amorphous 2:2:1 indium-gallium-zinc oxide, In atom (bonded to 6 O; 3.11 Å from the defect) at interstitial H (charge -1; as H on metal; nearest metals Ga at 1.5 Å, Ga at 2.5 Å, In at 2.6 Å, In at 3.0 Å and In at 3.1 Å) by LAK on r2SCAN geometries (remark: such values missed their lab check, which had only other elements; a learned potential made the glass; usually not the lowest form at this charge; includes a lasting rearrangement of the glass) → QCC C_Q for In-115 -208 MHz